LiLa$_2$AgO$_2$S$_2$ (P$\bar{4}$m2, No. 115); PBEsol+U; electron effective mass m* 0.38 mₑ